Simulation summary

RPBE ΔSCF on r²SCAN+rVV10 geometries run on bare W(110), surface W atom (bonded to 10 W, and to N, C and Si of the adsorbate; 0.1 Å above the adsorbate-free surface's top heavy atom) beside reacted SiH(NMe2)3 (split into C6H18N3Si (on W) and H (on W)), coverage 0.88 per nm² (remark: its lab check passed, but had no case like this; other products may be lower) finished: binding energy Eb of the tungsten 4f7/2 level with respect to the Fermi energy after calibration to one experimental line = 31.43 eV, binding energy offset of the tungsten 4f7/2 photoemission peak from the substrate's own peak = 0.04 eV